compound  symmetry  theory  theoretical band gap [eV]
PdSe6Br2  #2  DD-r²SCANH with spin-orbit coupling  1.67
Sr3CaSiI4  #12  r²SCAN+rVV10  0.53
barium bismuth niobium nitride (Ba2BiNbN2)  #11  HSE06 hybrid DFT  1.32
Al(CO3)(OH)  #9  HSE06 hybrid DFT  7.30
potassium copper telluride (KCuTe)  #194  r2SCAN meta-GGA  0.98
KGdRu4Ge4  P4/mmm  GGA-PBE  0.00
double perovskite Ba2CdWO6  Fm-3m  PBE0  5.38
NaTiSi2O6  #2  r²SCAN+U  1.87
potassium copper palladium fluoride (KCuPdF6)  #47  r2SCAN meta-GGA  0.00
BaSr2HfB2O8  P-3m1  HSE06 hybrid DFT  5.31
LuBiTe2S  Pnma  HSE06 hybrid DFT  1.73
lithium yttrium scandium oxide (Li2YScO4)  #119  r2SCAN meta-GGA  4.68